Simulation summary

- wurtzite-derived magnesium germanium nitride, (010) facet, film thickness 16.6 Å: PBE+D3 (remark: doubtful: it includes the strain energy of another functional's geometry) surface energy σ 2.06 J/m^2
- trigonal lithium thiogallate (LiGaS$_2$) [P$\bar{3}$m1, trigonal], (10$\bar{1}$0) facet, film thickness 12.2 Å: PBEsol conduction band minimum below the vacuum level 4.88 eV
- TiNiSi2 [Pmmn]: PBEsol bulk modulus B$_0$ 150 GPa
- cubic Nb$_3$Ta [Fm$\bar{3}$m, cubic], (110) facet, film thickness 4.7 Å: WC (remark: doubtful: it includes the strain energy of another functional's geometry) surface energy σ 2.44 J/m^2
- Cd2ZnS2Se [P3m1], As substituting for S (next to 3 Cd and 1 Zn), 12.5% As: mBJ (remark: doubtful) net spin magnetisation per cell 1 μ_B
- tetragonal In$_5$P$_3$As$_2$ [I$\bar{4}$m2, tetragonal], Si$_\text{In}$ (site 2 of 3), Si doping level: 20%: LDA (remark: doubtful) net spin magnetisation per cell 0.331 μ_B, max. atomic spin moment m$_s$ 0.220 μ_B
- orthorhombic WHfO$_5$ [Pmc2$_1$, orthorhombic]: PBEsol Voigt–Reuss–Hill shear modulus 13.43 GPa, isotropic Young's modulus in the Voigt–Reuss–Hill (VRH) scheme 32.64 GPa, ν$_{VRH}$ 0.215, longitudinal sound speed in the polycrystalline material 2.456 km/s, aggregate shear-wave velocity V$_S$ 1.479 km/s, θ$_D$ from the mean sound velocity 189.1 K
- monoclinic CoRuSi$_2$ [P2$_1$, monoclinic], (001) facet, film thickness 9.1 Å: PBEsol average nearest-neighbor distance 2.331 angstrom, slab thickness between the outermost nuclei 7.581 angstrom, minimum interatomic distance 2.269 angstrom
- MnCoPd3Pt3 [P-4m2], Cu substituting for Pd (next to 4 Co, 4 Pd and 4 Pt), 16.7% Cu: PBEsol average DOS within approximately ±0.4 eV of the Fermi level 1.091 states/eV per atom, spin polarization near E$_F$ -29.35 %, net spin magnetisation per cell 14.6 μ_B, max. atomic spin moment m$_s$ 3.715 μ_B
- rhombohedral GaAl$_3$O$_6$ [R3, rhombohedral], neutral H$_\text{i}$, supercell size: 40 atoms, reference: pure elements: r²SCAN (remark: doubtful: it includes the strain energy of another functional's geometry) E$_f$ 3.99 eV
- 3R-MoSe2 [R3m], sheet, 1 layer: LDA (remark: doubtful: it includes the strain energy of another functional's geometry) heat of formation -0.68 eV atom⁻¹
- Hf6CN3 [Pm]: RPBE average DOS within approximately ±0.4 eV of the Fermi level 0.430 states/eV per atom
- orthorhombic RbO [Immm, orthorhombic], (100) facet, film thickness 6.2 Å: r²SCAN conduction band minimum below the vacuum level 0.84 eV
- monoclinic Cd$_6$Te$_2$S$_3$Se [Cm, monoclinic]: PET-OMat-S (machine-learned potential) bulk modulus B$_0$ 44 GPa
- trigonal Ge$_5$Si$_7$ [P3m1, trigonal], P$_\text{Si}$ (site 4 of 7), 1 of 21 replaced: PBE (remark: doubtful) net spin magnetisation per cell 0.427 μ_B, max. atomic spin moment m$_s$ 0.022 μ_B
- NbSe2 [P63/mmc], sheet, 3 layers: LDA average DOS within approximately ±0.2 eV of the Fermi level 0.868 states/eV per atom
- α-RbAlF4 [P4/mbm], Cd substituting for Al, 1 in 4: MS2 theoretical maximum gap around the Fermi energy 5.820 eV, theoretical E$_{LUMO}$ − E$_{HOMO}$ 0.366 eV
- monoclinic Ga$_2$In$_4$As$_2$PSb$_3$ [C2, monoclinic]: LDA mean atomic volume 28.0 Å³/atom
- orthorhombic Zn$_3$MgO$_4$ [Amm2, orthorhombic], (010) facet, film thickness 7.9 Å: PBE conduction band minimum below the vacuum level 5.80 eV
- orthorhombic AgCa$_2$Ge [Amm2, orthorhombic], (010) facet, film thickness 3.9 Å: PBE average DOS within approximately ±0.2 eV of the Fermi level 0.623 states/eV per atom
- orthorhombic TiZrSi$_2$ [Pmn2$_1$, orthorhombic], (100) facet, film thickness 5.6 Å: AM05 work function Φ 3.62 eV
- rock-salt lead telluride, (001) facet, film thickness 9.8 Å: HSE06 theoretical energy band gap 1.32 eV; vs expt.: bulk PbTe (NaCl type, Fm-3m): band gap = 0.29 eV (at L)
- monoclinic PtNi [C2/m, monoclinic], (100) facet, film thickness 17.4 Å: PBEsol work function Φ 5.37 eV
- dhcp aluminum, (0001) facet, film thickness 7.1 Å: PBEsol surface energy σ 0.93 J/m^2; vs expt.: Al (Fm-3m): mean surface energy = 1.08 J/m² (polycrystal)
- Co2FeSi [Fm-3m], (110) surface, 5.9 Å film: r²SCAN net magnetization 1.40 Bohr magnetons per atom
- Ru2Ir [P-3m1], (0001) surface, 13.2 Å film: WC (remark: doubtful: it includes the strain energy of another functional's geometry) surface energy σ 3.16 J/m^2
- monoclinic ZrHfS$_3$Te [Cm, monoclinic], atomically thin sheet, layer number N = 1: r2SCAN+D3(BJ) ionization potential 5.23 eV
- zinc-blende CdS [F-43m], (110) surface, 10.3 Å film: LDA (remark: doubtful: it includes the strain energy of another functional's geometry) surface energy σ 0.53 J/m^2
- orthorhombic AlGaP$_2$ [Pmc2$_1$, orthorhombic]: r²SCAN heat of formation -0.63 eV atom⁻¹
- δ-hafnium nitride, (001) facet, film thickness 20.4 Å: PET-MAD-S 1.6 (machine-learned potential) surface energy σ 1.43 J/m^2
- ZrTiSi4 [F222], (110) surface, 6.4 Å film: r²SCAN work function Φ 3.97 eV
- GaS [R-3m], sheet, 2 layers: HSE06@PBE ionization potential 6.41 eV; vs expt.: GaS (P63/mmc): ionisation energy = 6.5 eV